{"formula": "c-In2O3", "case": "substitutional Mo impurity at the In site, charge +2, spin 1/2, on the In site with 6 O at a mean 2.19 Å, about C2 symmetry, nucleus: Mo with 6 O at 1.87 to 2.19 Å, part of the defect and with the most spin", "xc": "r2SCAN on HSE06 geometries", "remark": "not checked against measurements", "⁹⁵Mo nuclear quadrupole coupling constant [MHz]": -3.08}